Simulation summary

Compound	System	Theory	Magnetic moment per atom [μB per atom]
Ti2Sn2ReSe10	sheet	r2SCAN	0.08